DFT results

We ran DD-r²SCANH with spin-orbit coupling on CaZnSi₂P₄ (space group I4̄) and found that its excess of the least direct gap over the band gap by DD-r2SCANH is 0.02 eV.

When Ca₄PtO₆ (space group R3̄c) is calculated with DD-r²SCANH with spin-orbit coupling, the excess of the least direct gap over the band gap by DD-r2SCANH is 0.02 eV.

We ran DD-r²SCANH with spin-orbit coupling on In₂ZrSe₃ (space group P2₁/m) and found that its excess of the least direct gap over the band gap by DD-r2SCANH is 0.06 eV.

We ran DD-r²SCANH with spin-orbit coupling on Ga3AlP4 (space group P-43m) and found that its excess of the least direct gap over the band gap by DD-r2SCANH is 0.04 eV.

We ran DD-r²SCANH with spin-orbit coupling on CuZn₂GaTe₄ (space group I4̄2m) and found that its excess of the least direct gap over the band gap by DD-r2SCANH is 0.02 eV.

We ran DD-r²SCANH with spin-orbit coupling on BaAg2S2 (space group P-3m1) and found that its excess of the least direct gap over the band gap by DD-r2SCANH is 0.00 eV.

When Ga₂GeTe (space group I4̄2d) is calculated with DD-r²SCANH with spin-orbit coupling, the excess of the least direct gap over the band gap by DD-r2SCANH is 0.00 eV.

When Ba₃ZnSb₂O₉ (space group P6₃/mmc) is calculated with DD-r²SCANH with spin-orbit coupling, the excess of the least direct gap over the band gap by DD-r2SCANH is 0.00 eV.

When Cu₂GaGePS₃ (space group Cm) is calculated with DD-r²SCANH with spin-orbit coupling, the excess of the least direct gap over the band gap by DD-r2SCANH is 0.12 eV.

When In₃GaP₄ (space group P4̄3m) is calculated with DD-r²SCANH with spin-orbit coupling, the excess of the least direct gap over the band gap by DD-r2SCANH is 0.00 eV.

We ran DD-r²SCANH with spin-orbit coupling on NaScSnO4 (space group Pmc21) and found that its excess of the least direct gap over the band gap by DD-r2SCANH is 0.12 eV.

We ran DD-r²SCANH with spin-orbit coupling on YSBr (space group Pmmn) and found that its excess of the least direct gap over the band gap by DD-r2SCANH is 0.00 eV.

We ran DD-r²SCANH with spin-orbit coupling on Bi₂TiO₅ (space group Cmc2₁) and found that its excess of the least direct gap over the band gap by DD-r2SCANH is 0.02 eV.

We ran DD-r²SCANH with spin-orbit coupling on Cd₅OS₄ (space group I4̄m2) and found that its excess of the least direct gap over the band gap by DD-r2SCANH is 0.00 eV.

When barium yttrium oxide (BaY₂O₄) (space group Pnma) is calculated with DD-r²SCANH with spin-orbit coupling, the excess of the least direct gap over the band gap by DD-r2SCANH is 0.00 eV.

We ran DD-r²SCANH with spin-orbit coupling on copper thiophosphate (Cu₃PS₄) (space group Pmn2₁) and found that its excess of the least direct gap over the band gap by DD-r2SCANH is 0.09 eV.

We ran DD-r²SCANH on Si₂(CN₂)N₂ (space group Aea2) and found that its excess of the least direct gap over the band gap by DD-r2SCANH is 0.04 eV.

We ran DD-r²SCANH with spin-orbit coupling on As2O3 (space group P21) and found that its excess of the least direct gap over the band gap by DD-r2SCANH is 0.14 eV.

When CsCu₅S₃ (space group Pmma) is calculated with DD-r²SCANH with spin-orbit coupling, the excess of the least direct gap over the band gap by DD-r2SCANH is 0.03 eV.

We ran DD-r²SCANH with spin-orbit coupling on Rb₂CdSnTe₄ (space group I4̄2m) and found that its excess of the least direct gap over the band gap by DD-r2SCANH is 0.48 eV.

We ran DD-r²SCANH with spin-orbit coupling on zinc cyanamide (ZnCN₂) (space group I4̄2d) and found that its excess of the least direct gap over the band gap by DD-r2SCANH is 0.43 eV.

When BiScO₄ (space group Cmmm) is calculated with DD-r²SCANH with spin-orbit coupling, the excess of the least direct gap over the band gap by DD-r2SCANH is 0.00 eV.

When MgCdGe₂P₄ (space group I4̄) is calculated with DD-r²SCANH with spin-orbit coupling, the excess of the least direct gap over the band gap by DD-r2SCANH is 0.01 eV.

When Cu2InBS4 (space group I-4) is calculated with DD-r²SCANH with spin-orbit coupling, the excess of the least direct gap over the band gap by DD-r2SCANH is 0.00 eV.

When K₃NaW₂O₈ (space group C2/c) is calculated with DD-r²SCANH with spin-orbit coupling, the excess of the least direct gap over the band gap by DD-r2SCANH is 0.00 eV.

We ran DD-r²SCANH with spin-orbit coupling on ZnWO4 (space group P2/c) and found that its excess of the least direct gap over the band gap by DD-r2SCANH is 0.04 eV.

We ran DD-r²SCANH with spin-orbit coupling on KMgSb (space group P4/nmm) and found that its excess of the least direct gap over the band gap by DD-r2SCANH is 0.01 eV.

We ran DD-r²SCANH with spin-orbit coupling on indium germanate (In₂Ge₂O₇) (space group P2₁/c) and found that its excess of the least direct gap over the band gap by DD-r2SCANH is 0.05 eV.

When chalcopyrite silver gallium telluride is calculated with DD-r²SCANH with spin-orbit coupling, the excess of the least direct gap over the band gap by DD-r2SCANH is 0.00 eV.

When BiAl(BO3)2 (space group R-3) is calculated with DD-r²SCANH with spin-orbit coupling, the excess of the least direct gap over the band gap by DD-r2SCANH is 0.15 eV.

When ZnGa₄As₄S (space group R3m) is calculated with DD-r²SCANH with spin-orbit coupling, the excess of the least direct gap over the band gap by DD-r2SCANH is 0.00 eV.

We ran DD-r²SCANH on MgTiN2 (space group R-3m) and found that its excess of the least direct gap over the band gap by DD-r2SCANH is 1.16 eV.